Relaxed structures from a DFT study of these cases:
- C on Ga's site with added H near the interface of Al2O3 on GaN(0001)
- C on Ga's site near the interface of Al2O3 on GaN(0001)

They can include metastable forms and reference structures, such as a clean host or a free molecule. Learned potentials proposed many of the starting structures, and made any amorphous part.

A periodic cell (Al52CGa74H5N75O79, charge +3, net moment 1 μB), relaxed in HSE06:
286
Lattice="11.4785 0 0 -0.4415 11.47 0 -0.3313 -0.3754 23.6772" pbc="T T T"
N 0.806 10.114 0.042
N 8.744 2.469 0.13
N 2.53 4.03 0.087
N 7.867 5.515 0.082
N 6.545 0.181 0.246
N 0.341 1.713 0.186
N 10.957 4.807 0.151
N 4.747 6.289 0.202
N 6.98 8.565 0.186
N 3.913 9.37 0.199
N 1.686 7.08 0.276
N 10.053 7.843 0.312
N 9.158 10.895 0.299
Ga 5.17 1.5 0.657
Ga 2.167 2.213 0.675
Ga 7.36 3.752 0.67
Ga 4.321 4.483 0.741
Ga 2.565 10.651 0.714
Ga 8.305 0.741 0.848
Ga 10.478 3.024 0.761
Ga 1.23 5.262 0.803
Ga 9.581 6.023 0.813
Ga 6.558 6.764 0.782
Ga 3.477 7.591 0.833
Ga 0.348 8.387 0.797
Ga 5.679 9.836 0.824
Ga 10.969 11.366 0.767
Ga 8.703 9.091 0.902
N 5.206 1.46 2.665
N 2.119 2.224 2.665
N 10.507 2.988 2.728
N 7.416 3.747 2.693
N 4.322 4.511 2.716
N 2.575 10.654 2.691
N 10.958 11.413 2.722
N 8.302 0.695 2.789
N 1.228 5.305 2.791
N 9.632 6.05 2.807
N 6.524 6.803 2.763
N 3.4 7.58 2.812
N 0.367 8.392 2.753
N 5.67 9.856 2.778
N 8.775 9.078 2.869
Ga 3.453 0.968 3.313
Ga 0.365 1.724 3.337
Ga 5.656 3.233 3.313
Ga 2.571 3.991 3.316
Ga 0.821 10.17 3.312
Ga 6.517 0.195 3.352
Ga 8.733 2.491 3.36
Ga 10.939 4.749 3.373
Ga 7.841 5.517 3.351
Ga 4.749 6.291 3.354
Ga 1.615 7.106 3.382
Ga 10.141 7.817 3.394
Ga 6.984 8.574 3.406
Ga 3.884 9.381 3.353
Ga 9.201 10.898 3.382
N 0.873 10.392 5.238
N 6.527 0.177 5.312
N 3.451 0.977 5.291
N 0.356 1.725 5.321
N 8.746 2.463 5.336
N 5.661 3.245 5.288
N 2.567 4.006 5.281
N 7.855 5.544 5.325
N 4.691 6.331 5.324
N 3.883 9.363 5.32
N 9.215 10.867 5.348
N 10.948 4.73 5.359
N 7.053 8.578 5.363
N 1.339 7.217 5.483
N 10.43 7.776 5.503
Ga 8.289 0.667 5.946
Ga 5.216 1.465 5.936
Ga 7.414 3.735 5.948
Ga 4.336 4.511 5.915
Ga 1.238 5.217 5.889
Ga 6.507 6.813 5.943
Ga 5.677 9.864 5.949
Ga 11.37 -0.032 5.994
Ga 2.119 2.215 5.959
Ga 10.499 2.95 5.98
Ga 9.607 5.937 5.992
Ga 3.387 7.631 5.979
Ga 8.822 9.105 6.013
Ga 2.627 10.673 5.963
C 0.2 7.736 6.158
N 0.27 8.024 7.506
N 1.464 5.24 7.83
N -0.083 -0.098 7.94
N 8.286 0.619 7.902
N 5.18 1.433 7.885
N 2.098 2.184 7.928
N 7.428 3.719 7.906
N 4.372 4.495 7.857
N 9.521 5.987 7.928
N 6.499 6.828 7.884
N 3.414 7.576 7.896
N 8.772 9.072 7.933
N 5.63 9.865 7.892
N 2.543 10.608 7.899
N 10.495 2.93 7.961
H 0.605 4.755 8.039
Ga 5.655 3.204 8.513
Ga 4.749 6.289 8.496
Ga 1.694 7.046 8.521
Ga 6.963 8.613 8.527
Ga 6.499 0.173 8.559
Ga 3.44 0.927 8.586
Ga 8.679 2.365 8.555
Ga 2.698 3.904 8.561
Ga 7.711 5.529 8.577
Ga 10.019 7.748 8.554
Ga 3.879 9.355 8.55
Ga 0.825 10.204 8.6
Ga 9.188 10.861 8.601
Ga 0.358 1.679 8.669
Ga 10.35 4.592 8.841
N 5.623 3.238 10.429
N 4.762 6.304 10.408
N 6.977 8.658 10.446
N 6.48 0.233 10.495
N 3.389 0.906 10.526
N 8.737 2.438 10.481
N 2.593 3.96 10.492
N 7.792 5.526 10.527
N 1.658 7.012 10.471
N 10.072 7.734 10.488
N 3.844 9.358 10.468
N 0.789 9.974 10.509
N 9.211 10.87 10.526
N 0.342 1.611 10.639
N 10.816 4.711 10.638
Ga 1.211 5.196 10.992
Ga 7.378 3.701 11.071
Ga 4.378 4.541 11.096
Ga 6.482 6.872 11.099
Ga 3.472 7.574 11.075
Ga 8.76 9.094 11.094
Ga 5.619 9.914 11.09
Ga 8.261 0.646 11.194
Ga 5.144 1.501 11.175
Ga 2.127 2.194 11.225
Ga 10.457 2.853 11.244
Ga 2.539 10.59 11.21
Ga 9.489 6.045 11.346
Ga 0.322 8.207 11.251
Ga -0.521 11.236 11.307
H 8.318 0.596 12.727
O 1.084 5.032 12.811
O 6.568 7.416 12.839
O 4.778 1.92 12.934
O 7.312 3.346 12.871
O 4.778 4.769 12.922
O 3.867 7.509 12.865
O 9.085 8.927 12.9
O 5.285 10.029 12.881
O 1.841 2.466 13.034
O 10.39 2.987 13.125
O 0.23 7.817 13.117
O -0.237 10.668 13.069
O 2.524 10.811 13.064
O 9.009 6.137 13.154
Al 8.122 7.683 13.697
Al 5.6 3.279 13.766
Al 0.518 3.599 13.819
Al 5.272 8.428 13.826
Al 8.691 2.909 13.943
Al 4.053 6.084 13.906
Al 0.857 6.372 13.945
Al 4.114 10.956 13.978
Al 10.56 9.178 14.094
Al 1.123 11.084 14.32
Al 2.857 2.361 14.514
O 2.454 6.175 14.738
O 8.674 1.32 14.754
O -0.26 5.223 14.832
O 6.963 8.651 14.852
O 5.567 0.491 15.019
O 4.144 3.544 14.996
Al 9.349 5.756 14.95
O 4.237 9.459 14.981
O 5.08 6.899 15.052
O 9.641 7.64 15.095
O 0.451 0.741 15.208
O 3.105 0.682 15.157
O 6.704 2.977 15.209
O 8.978 4.048 15.196
O 0.686 9.551 15.211
O 9.442 10.259 15.198
O 1.389 3.108 15.345
Al 10.169 0.511 15.39
Al 7.056 1.169 15.609
O 7.529 5.971 15.662
Al 7.969 9.659 15.943
Al 6.5 7.349 16.133
Al 7.462 4.244 16.295
Al 4.545 0.847 16.517
Al 2.464 6.513 16.482
Al -0.118 5.136 16.649
O 7.281 11.11 16.575
Al 0.649 2.007 16.656
Al 4.33 3.952 16.726
Al 4.085 9.188 16.676
O 10.348 1.527 16.818
O 0.756 6.632 16.792
O 2.631 8.223 16.839
O 9.753 5.846 16.95
Al 0.957 8.978 16.873
Al 9.596 7.623 17.053
O 7.959 8.292 17.08
O 6.177 1.457 17.214
O 3.816 2.354 17.28
O 5.911 4.522 17.351
O 3.205 5.207 17.4
O 5.335 8.074 17.358
O 10.737 8.917 17.438
O 0.093 3.631 17.512
O 4.002 10.774 17.483
O 8.51 3.847 17.776
Al 9.537 2.469 18.037
Al 7.154 0.372 18.094
O 1.532 1.417 18.138
O 1.534 9.824 18.454
Al 9.061 5.369 18.714
O 8.508 1.188 18.765
Al 3.282 2.319 18.967
O 9.682 7.206 19.001
Al 5.073 7.694 19.072
Al 10.291 9.355 19.113
Al 1.549 -0.032 19.188
Al 5.884 4.647 19.177
O 5.922 10.805 19.272
O -0.622 11.059 19.302
Al 0.318 3.496 19.386
O 2.148 3.688 19.398
Al 2.926 5.338 19.383
O 4.645 6.022 19.407
O 1.65 6.652 19.436
O 3.746 8.825 19.449
O 8.7 10.135 19.41
Al 4.108 10.661 19.381
O 10.564 2.231 19.489
O 10.703 4.973 19.469
O 3.399 0.604 19.615
Al 9.876 0.531 19.702
O 4.809 3.286 19.671
O 7.523 5.205 19.715
Al 1.936 8.454 19.651
Al -0.215 6.683 19.835
Al 7.122 9.695 19.889
O 6.493 8.109 19.96
O 0.095 8.517 20.092
O 1.588 -0.285 21.133
O 0.531 3.639 21.33
O 3.043 5.172 21.318
O 3.982 10.63 21.343
O 9.331 0.65 21.435
O 6.733 2.111 21.367
Al 5.238 2.962 21.54
O 2.032 8.644 21.479
O 3.413 2.302 21.566
O 8.959 3.875 21.613
O 5.8 4.788 21.57
Al 7.595 5.139 21.643
O 10.779 6.334 21.579
Al 3.168 0.469 21.657
O 7.243 9.763 21.662
Al 2.239 3.664 21.846
O 8.017 6.924 21.751
O 4.838 7.652 21.774
O 10.036 9.272 21.782
Al 0.478 9.601 21.758
Al 8.346 2.149 21.912
Al 10.606 4.537 21.924
Al 6.634 8.077 21.901
Al 4.478 5.912 22.005
Al 3.661 9.007 22.003
Al 8.768 10.486 22.144
Al 9.622 7.539 22.153
H -0.017 1.328 22.844
H 6.253 -0.233 22.904
H 1.366 6.722 22.933
N 3.102 0.533 23.649
N 5.268 2.882 23.672

A periodic cell (Al52CGa74H5N75O79, charge +4), relaxed in HSE06:
286
Lattice="11.4785 0 0 -0.4415 11.47 0 -0.3313 -0.3754 23.6772" pbc="T T T"
N 0.797 10.118 0.041
N 8.737 2.47 0.136
N 2.524 4.032 0.075
N 7.864 5.518 0.083
N 6.537 0.183 0.248
N 0.334 1.718 0.187
N 10.953 4.807 0.153
N 4.737 6.292 0.212
N 6.972 8.568 0.189
N 3.904 9.373 0.201
N 1.678 7.085 0.277
N 10.05 7.849 0.314
N 9.148 10.897 0.299
Ga 5.164 1.502 0.659
Ga 2.158 2.22 0.679
Ga 7.355 3.756 0.68
Ga 2.558 10.659 0.711
Ga 10.47 3.027 0.77
Ga 4.306 4.488 0.753
Ga 1.225 5.266 0.806
Ga 9.578 6.027 0.818
Ga 6.55 6.767 0.789
Ga 3.464 7.595 0.844
Ga 0.345 8.393 0.811
Ga 5.67 9.839 0.83
Ga 10.96 11.371 0.768
Ga 8.296 0.742 0.855
Ga 8.696 9.093 0.907
N 5.203 1.469 2.666
N 2.113 2.24 2.667
N 10.492 2.994 2.73
N 7.402 3.752 2.696
N 4.301 4.516 2.728
N 2.574 10.669 2.684
N 10.946 11.423 2.719
N 8.292 0.697 2.795
N 1.214 5.31 2.784
N 9.622 6.056 2.805
N 6.513 6.806 2.765
N 3.384 7.583 2.822
N 0.366 8.405 2.769
N 5.66 9.86 2.786
N 8.767 9.082 2.875
Ga 3.448 0.984 3.31
Ga 0.356 1.735 3.331
Ga 5.641 3.243 3.319
Ga 2.546 4.009 3.345
Ga 0.822 10.202 3.309
Ga 6.509 0.2 3.359
Ga 8.72 2.494 3.364
Ga 10.93 4.754 3.379
Ga 7.833 5.523 3.351
Ga 4.738 6.297 3.362
Ga 1.599 7.097 3.4
Ga 10.137 7.819 3.391
Ga 6.975 8.575 3.409
Ga 3.87 9.385 3.355
Ga 9.193 10.904 3.386
N 0.858 10.336 5.25
N 6.52 0.18 5.331
N 3.45 0.997 5.285
N 0.352 1.734 5.306
N 8.724 2.46 5.345
N 5.637 3.261 5.295
N 2.525 4.03 5.319
N 10.915 4.722 5.345
N 7.837 5.546 5.32
N 4.682 6.336 5.332
N 3.862 9.365 5.323
N 7.044 8.577 5.369
N 9.211 10.872 5.361
N 1.314 7.18 5.516
N 10.419 7.769 5.517
H 0.649 9.401 5.554
Ga 5.202 1.48 5.926
Ga 7.392 3.745 5.94
Ga 4.303 4.522 5.926
Ga 5.661 9.857 5.937
Ga 2.616 10.705 5.94
Ga 11.388 -0.014 5.959
Ga 8.285 0.67 5.957
Ga 2.109 2.224 5.956
Ga 10.491 2.943 5.966
Ga 1.165 5.175 6.022
Ga 9.586 5.927 5.997
Ga 6.498 6.808 5.953
Ga 3.373 7.624 5.988
Ga 8.817 9.099 6.007
C 0.182 7.702 6.182
N 0.267 8.036 7.525
N -0.076 -0.119 7.923
N 5.163 1.441 7.885
N 2.089 2.179 7.923
N 10.515 2.929 7.937
N 7.393 3.731 7.901
N 4.3 4.501 7.87
N 9.572 5.962 7.922
N 6.52 6.804 7.897
N 3.408 7.563 7.907
N 8.765 9.067 7.936
N 5.622 9.857 7.89
N 2.537 10.608 7.889
N 8.291 0.65 7.964
N 1.201 5.202 7.963
Ga 6.463 0.173 8.498
Ga 8.733 2.481 8.489
Ga 5.614 3.225 8.499
Ga 4.757 6.278 8.496
Ga 1.685 6.988 8.518
Ga 10.017 7.725 8.536
Ga 6.956 8.596 8.514
Ga 3.862 9.347 8.536
Ga 9.214 10.841 8.545
Ga 3.418 0.931 8.573
Ga 0.351 1.668 8.626
Ga 2.576 3.946 8.55
Ga 10.89 4.717 8.598
Ga 7.803 5.513 8.568
Ga 0.822 10.162 8.571
N 5.613 3.238 10.425
N 4.77 6.302 10.415
N 6.979 8.66 10.438
N 6.469 0.228 10.501
N 3.388 0.903 10.521
N 8.745 2.47 10.483
N 2.593 3.962 10.499
N 7.802 5.529 10.524
N 1.676 7.025 10.484
N 10.075 7.741 10.477
N 3.849 9.365 10.464
N 0.782 9.978 10.502
N 0.339 1.612 10.615
N 10.867 4.733 10.552
N 9.211 10.875 10.554
Ga 8.27 0.672 10.7
Ga 7.356 3.731 11.036
Ga 1.221 5.209 10.992
Ga 4.362 4.544 11.089
Ga 6.494 6.863 11.086
Ga 3.476 7.575 11.064
Ga 8.76 9.063 11.081
Ga 5.616 9.889 11.082
Ga 5.121 1.515 11.159
Ga 2.121 2.201 11.199
Ga 10.502 2.928 11.151
Ga 0.329 8.203 11.233
Ga 2.535 10.588 11.193
Ga 9.529 6.008 11.281
Ga -0.487 11.258 11.303
O 7.301 3.316 12.839
O 1.105 5.043 12.816
O 6.584 7.411 12.832
O 4.816 1.859 12.941
O 4.761 4.736 12.941
O 3.89 7.524 12.855
O 9.075 8.945 12.894
O 5.333 10.053 12.884
O 1.847 2.454 13.02
O 10.399 3.031 13.067
O 9.036 6.118 13.132
O 0.225 7.825 13.113
O -0.253 10.693 13.081
O 2.526 10.789 13.058
H 8.538 0.51 13.716
Al 8.139 7.668 13.68
Al 8.726 3.019 13.844
Al 5.593 3.241 13.762
Al 0.537 3.615 13.793
Al 5.291 8.426 13.816
Al 4.061 6.097 13.889
Al 0.865 6.381 13.941
Al 4.113 10.942 13.96
Al 10.575 9.145 14.073
Al 1.144 11.053 14.322
O 8.735 1.183 14.379
Al 2.849 2.337 14.505
O 2.466 6.175 14.73
O -0.25 5.23 14.832
O 6.965 8.659 14.843
Al 9.37 5.759 14.941
O 5.512 0.476 15.047
O 4.192 3.447 15.024
O 5.093 6.895 15.038
O 4.247 9.45 14.966
O 9.63 7.643 15.078
O 0.493 0.718 15.231
O 3.079 0.664 15.161
O 6.806 2.899 15.194
O 8.994 4.031 15.184
O 0.669 9.528 15.205
O 9.415 10.255 15.163
O 1.393 3.108 15.319
Al 10.265 0.451 15.38
Al 6.922 1.174 15.693
O 7.53 5.957 15.651
Al 7.952 9.667 15.943
Al 6.498 7.344 16.121
Al 7.473 4.244 16.301
Al 2.467 6.513 16.473
O 7.32 11.204 16.512
Al 4.439 0.825 16.553
O 10.234 1.637 16.64
Al 0.64 2.029 16.631
Al 4.301 3.922 16.748
Al -0.116 5.154 16.654
Al 4.08 9.172 16.66
O 0.751 6.663 16.777
O 2.631 8.217 16.818
O 9.748 5.85 16.927
Al 0.941 8.938 16.874
Al 9.582 7.625 17.056
O 7.946 8.307 17.071
O 6.101 1.427 17.269
O 3.766 2.344 17.34
O 5.907 4.481 17.331
O 5.335 8.068 17.348
O 3.189 5.197 17.384
O 10.71 8.929 17.427
O 0.091 3.631 17.488
O 3.971 10.745 17.48
O 8.507 3.857 17.768
Al 9.539 2.481 18.007
Al 7.149 0.37 18.114
O 1.425 1.352 18.072
O 1.513 9.801 18.446
O 8.519 1.189 18.726
Al 9.062 5.374 18.717
O 9.669 7.2 18.984
Al 3.386 2.348 19.082
Al 5.065 7.686 19.066
Al 10.272 9.346 19.117
Al 1.525 -0.039 19.156
Al 5.901 4.654 19.17
O 5.909 10.78 19.25
O -0.644 11.042 19.316
O 10.567 2.221 19.443
Al 0.329 3.486 19.372
O 2.164 3.673 19.39
O 10.715 4.973 19.427
Al 2.918 5.341 19.384
O 4.644 6.008 19.375
O 1.643 6.646 19.426
O 3.733 8.808 19.439
O 8.67 10.134 19.366
Al 4.086 10.641 19.379
O 3.38 0.597 19.586
Al 9.867 0.532 19.701
O 4.866 3.284 19.689
O 7.528 5.207 19.711
Al 1.922 8.448 19.654
Al -0.222 6.676 19.833
Al 7.112 9.678 19.888
O 6.484 8.094 19.957
O 0.079 8.501 20.085
O 1.578 -0.287 21.12
O 0.524 3.641 21.31
O 3.047 5.169 21.308
O 3.966 10.624 21.327
O 9.32 0.651 21.424
O 6.735 2.1 21.374
O 3.408 2.302 21.511
O 2.019 8.643 21.477
Al 5.259 2.971 21.582
O 8.958 3.872 21.607
O 5.802 4.799 21.579
O 10.759 6.321 21.567
Al 3.152 0.462 21.655
Al 7.596 5.145 21.659
O 7.236 9.761 21.655
Al 2.231 3.666 21.843
O 8.013 6.928 21.751
O 4.827 7.649 21.77
O 10.022 9.275 21.767
Al 0.467 9.606 21.759
Al 8.344 2.15 21.925
Al 10.603 4.53 21.937
Al 6.624 8.074 21.909
Al 4.472 5.912 22.022
Al 3.649 9.003 22.007
Al 8.756 10.488 22.148
Al 9.619 7.54 22.157
H -0.022 1.334 22.845
H 6.247 -0.231 22.906
H 1.359 6.734 22.935
N 3.095 0.544 23.639
N 5.258 2.889 23.669
